First-principles data

HSE06 hybrid DFT gives a Si dangling bond (backed by three Si, a centre of the Pb family) near the interface of SiO2 on Si(001) (model 3) (0.9 Å into the Si from interface 1, total charge 0, reaction: Si-H + HF → Si-F + H2) (remark: one path at one site in one model; the products have a lower arrangement; not checked against measurements) a reverse barrier of 1.93 eV and a reaction energy (final less initial state) of -0.30 eV.

HISS predicts that near-interfacial nitrogen vacancy in the HfO<sub>2</sub>/GaN(0001) system (0.9 Å into the GaN from interface 2, the N face, (000-1), of GaN against HfO2, total charge +2, reaction: H in the N vacancy → the vacancy + H on a nearby anion) (remark: one path at one site in one model; the products have a lower arrangement; not checked against measurements) has a reverse barrier of 1.25 eV and a reaction energy (final less initial state) of 1.14 eV.

RPBE gives an O vacancy near the interface of GeO2 on Ge(001) (1.9 Å into the amorphous GeO2 from interface 1, total charge 0, reaction: Ge-Ge + HF → Ge-F + H-Ge) (remark: one path at one site in one model; an end point may not be fully relaxed; the products have a lower arrangement; not checked against measurements) a reverse barrier of 0.93 eV and a reaction energy (final less initial state) of 0.65 eV.

rev-vdW-DF2//r2SCAN+rVV10 predicts that the etch step Cl(g) → Cl (on its neighbour Si), with none of the surface's bonds parted (the first reaction of Cl• near the Si-Si back bond of (*Si)2(*SiCl)SiCl; doped with As; As in place of a subsurface Si, two bonds from the site) on Si(100)-(2×1) passivated with one Cl per dimer atom (two per dimer) (A = 1.18 nm² per surface cell) (remark: r2SCAN+rVV10 missed its lab check on barriers; a lower path may exist; another bond may react more easily; semilocal DFT tends to lower or remove radicals' barriers; the etchant has already bound at the start; the product is barely a minimum; the saddle covers only part of the step; the saddle may be that of another motion) has a reverse barrier of 0.01 eV.

RPBE predicts that a Si dangling bond backed by two Si and one Ge near the SiO<sub>2</sub>/Si<sub>0.5</sub>Ge<sub>0.5</sub>(001) interface, with the Si<sub>0.5</sub>Ge<sub>0.5</sub> strained to Si (0.8 Å into the Si0.5Ge0.5 from interface 2, total charge 0, reaction: Si-H + HF → Si-F + H2) (remark: one path at one site in one model; not checked against measurements) has a reverse barrier of 1.56 eV.

RPBE//r2SCAN+rVV10 predicts that the etch step (*N)2(*NH)Si(NH2) + HF(g) + HF(g) → (*N)(*NH)SiF(NH2) + *NH + HF(g) (HF breaking the Si-N back bond (to *N), with a second HF as the proton's relay) on β-Si<sub>3</sub>N<sub>4</sub>(0001) surface with 6.0 NH<sub>2</sub> and 6.0 NH groups per nm² (A = 1.50 nm² per surface cell) (remark: r2SCAN+rVV10 missed its lab check on barriers; a higher saddle may lie on the way; the saddle covers only a later part of the step; the saddle covers only part of the step) has a reverse barrier (from an intermediate) of 0.06 eV.

ωB97M-V//r2SCAN+rVV10 gives the reaction Al(CH3)3(g) → Al(CH3)2* + CH3* (dissociative adsorption) at two atoms of one trimer (bare As and bare As) on clean InAs(111)B-(2×2) surface (lateral cell area of 1.92 nm²) (remark: r2SCAN+rVV10 missed its lab check on barriers; other bonds change too) a reverse barrier of 0.19 eV.

r2SCAN meta-GGA gives a regular O atom near the interface of HfO2 on Si(001) (0.1 Å into the amorphous HfO2 from interface 2, the lower (001) face of Si against HfO2, total charge +1, reaction: H in a bond of the channel → H on the interface's O) (remark: one path at one site in one model; an end point may not be fully relaxed; more than one step, with one saddle converged; the path dips below its end; not checked against measurements) a reverse barrier of 0.97 eV.

r2SCAN+rVV10 predicts that the reaction Zr(NMe2)4 → Zr(NMe2)3* + NMe2* (dissociative adsorption) on clean w-ZnO(10-10) (lateral cell area of 1.34 nm²) (remark: this method missed its lab check on barriers; a higher saddle may lie on the way; crowded by its periodic images; the saddle covers only a later part of the step; the saddle covers only part of the step) has a reverse barrier of 0.05 eV.

HSE06-D3(BJ)//r2SCAN+rVV10 predicts that the etch step (*GeH)(*Si)2SiH + Cl2(g) → (*Si)2SiHCl + *GeHCl (Cl2 breaking the Si-Ge dimer bond) on Si<sub>0.5</sub>Ge<sub>0.5</sub>(100)-2×1 with one H saturating the dangling bond of each dimer atom (scission of the 2.46 Å bond at the Si center initially coordinated by one H (1.49 Å), two Si (2.35, 2.36 Å) and one Ge (2.46 Å), 1.22 nm² cell) (remark: r2SCAN+rVV10 missed its lab check on barriers; a lower path may exist; for an etchant aimed at that atom, though a free one may go elsewhere; one random arrangement of the alloy; the molecule's second half may instead land elsewhere or escape) has a reverse barrier of 3.51 eV.

rev-vdW-DF2//r2SCAN+rVV10 predicts that the etch step *Ga + *PH2 + HBr(g) → *Ga-Br + PH3(g) (HBr turning PH2 into PH3; once the site has reacted with 2 HBr) on clean GaP(110) slab (A = 1.25 nm² per surface cell) (remark: not checked against measurements; a higher saddle may lie on the way; the saddle covers only a later part of the step; the saddle covers only part of the step) has a reverse barrier (from the adsorbed products) of 0.67 eV.

r2SCAN+rVV10 gives the reaction GaCl(g) + NH2* → NH(GaHCl)* (insertion in a surface bond) at a surface Al atom on H/AlN(0001), with the reaction site excluded from the H coverage (H on 3 of every 4 surface atoms, including a neighbouring Al, 1.00 nm² slab cell) (remark: not checked against measurements; a lower path may exist; other bonds change too; the surface rearranged as it relaxed) a reverse barrier of 2.00 eV.

r2SCAN meta-GGA gives near-interface O vacancy in Al<sub>2</sub>O<sub>3</sub>/Si(001) (0.5 Å into the amorphous Al2O3 from interface 2, the lower (001) face of Si against Al2O3, total charge +1, reaction: H in the O vacancy → the vacancy + H on a nearby anion) (remark: one path at one site in one model; the products have a lower arrangement; not checked against measurements) a reverse barrier of 1.62 eV and a reaction energy (final less initial state) of -0.14 eV.

RPBE//r2SCAN+rVV10 gives the etch step (*O)3Si(OH) + HF(g) + NH3(g) → (*O)2SiF(OH) + *OH + NH3(g) (HF breaking the Si-O back bond, with NH3 as the proton's relay) on amorphous SiO<sub>2</sub> (4.1 OH/nm²) (at one SiO₄ unit with initial-state Si–O distances of 1.60, 1.63, 1.64 and 1.64 Å, lateral cell area 1.45 nm²) (remark: r2SCAN+rVV10 missed its lab check on barriers; a higher saddle may lie on the way; one patch of a glass that a learned potential made; one site of one small amorphous model; the saddle covers only a later part of the step; the saddle covers only part of the step; the surface is metastable, as it has a lower form) a reverse barrier (from the adsorbed products) of 0.68 eV.

RPBE//r2SCAN+rVV10 gives the reaction O-H* + Al2Cl6 → O-Al2Cl5* + HCl (first ligand exchange) on hydroxylated α-Al<sub>2</sub>O<sub>3</sub>(0001), with 15.3 bridging OH per nm² (lateral cell size 1.37 nm²) (remark: r2SCAN+rVV10 missed its lab check on barriers; a barrierless path may exist; a higher saddle may lie on the way; other bonds change too) a reverse barrier (from the adsorbed products) of 0.66 eV.

rev-vdW-DF2//r2SCAN+rVV10 gives the etch step *Mg + *OH + HCl(g) + H2O(g) → *Mg-Cl + H2O(g) + H2O(g) (HCl turning OH into H2O, with H2O as the proton's relay) on hydroxylated MgO(111) with 13.1 μ-OH per nm² (0.91 nm² slab model) (remark: not checked against measurements; a higher saddle may lie on the way; a lower path may exist; the saddle covers only a later part of the step; the saddle covers only part of the step; the saddle may be that of another motion) a reverse barrier (from an intermediate) of 0.28 eV.